1. gas-phase dissociative electron attachment e⁻ + InMe2I → InMe2⁻ + I: B2GP-PLYP-D3(BJ)//ωB97X-D3(BJ) (remark: not checked against measurements) thermochemical threshold at 0 K 2.00 eV
2. gas-phase dissociative ionization e⁻ + MgCl(NHMe) → MgCl⁺ + NHMe + 2 e⁻: ωB97M-V//ωB97X-D3(BJ) (remark: not checked against measurements) thermochemical threshold at 0 K 10.80 eV
3. gas-phase dissociative electron attachment e⁻ + V(iPr)Cl3 → V(iPr)Cl2 + Cl⁻: PBE0-D3(BJ)//ωB97X-D3(BJ) (remark: not checked against measurements) thermochemical threshold at 0 K -0.13 eV
4. gas-phase dissociative electron attachment e⁻ + HfMeF2 → HfF2 + CH3⁻: B2GP-PLYP-D3(BJ)//ωB97X-D3(BJ) (remark: not checked against measurements; the spin-orbit correction may lower a closed shell slightly too much) thermochemical threshold at 0 K 3.03 eV
5. the gas-phase dissociative ionization e⁻ + IrO2Cl2 → IrO2Cl⁺ + Cl + 2 e⁻: ωB97M-V//ωB97X-D3(BJ) (remark: not checked against measurements) thermochemical threshold at 0 K 11.83 eV
6. CH3CHBr⁻ formation by electron attachment to gas-phase C2H5Br with loss of a neutral hydrogen atom, parent molecule: bromoethane: ωB97M-V//ωB97X-D3(BJ) (remark: not checked against measurements) thermochemical threshold at 0 K 3.43 eV
7. the gas-phase dissociative electron attachment e⁻ + MoOCl(OiPr) → MoOCl + OiPr⁻: r²SCAN-D4//ωB97X-D3(BJ) (remark: not checked against measurements) thermochemical threshold at 0 K 2.46 eV
8. gas-phase electron-impact dissociative ionization e + TiCl4(NH3) → TiCl3(NH3)⁺ + Cl + 2e: B2GP-PLYP-D3(BJ)//ωB97X-D3(BJ) (remark: not checked against measurements) thermochemical threshold at 0 K 10.56 eV
9. e + InBr3(CO) → CO + InBr3+ + 2e (dissociative ionization, gas phase): r²SCAN-D4//ωB97X-D3(BJ) (remark: not checked against measurements) thermochemical threshold at 0 K 10.33 eV
10. reaction Si2H5Cl(g) + e⁻ → SiH3SiHCl⁺(g) + H⁻(g) + e⁻, parent molecule: chlorodisilane: r²SCAN-D4//ωB97X-D3(BJ) (remark: not checked against measurements) thermochemical threshold at 0 K 10.43 eV
11. gas-phase dissociative ionization e⁻ + SiCpMe → SiCp⁺ + CH3 + 2 e⁻: ωB97M-V//ωB97X-D3(BJ) (remark: not checked against measurements) thermochemical threshold at 0 K 7.79 eV
12. gas-phase EI fragmentation pathway RuOCl + e⁻ → RuCl + O⁺ + 2e⁻: PBE0-D3(BJ)//ωB97X-D3(BJ) (remark: not checked against measurements; a ground state's spin is unsure) thermochemical threshold at 0 K 18.42 eV